Computed values

1. CuMoF4 (copper molybdenum fluoride) in I41md, #109: r²SCAN+U spontaneous weak-ferromagnetic magnetisation μ_0M 1.9 mT
2. LaCrO3 (lanthanum chromium oxide) in Pnma, #62: r²SCAN+U spontaneous weak-ferromagnetic magnetisation μ_0M 7.4 mT
3. FeTaO4 (iron tantalum oxide) in I41md, #109: r²SCAN+U spontaneous weak-ferromagnetic magnetisation μ_0M 0 mT
4. LaMoO3 (lanthanum molybdenum oxide) in Pnma, #62: r2SCAN spontaneous weak-ferromagnetic magnetisation μ_0M 9.9 mT